GFN1-xTB (tight binding) predicts that In4PAs3 [P3m1] has a volume of 27.6 Å³ per atom.
GGA-PBEsol gives tetragonal V$_{2}$MoAu [P4/mmm, No. 123] (on the lattice of Ti2MoAu) a density of states within about 0.2 eV of the Fermi level of 1.209 states/eV per atom and a mean Fermi velocity of 2.497 10⁵ m/s.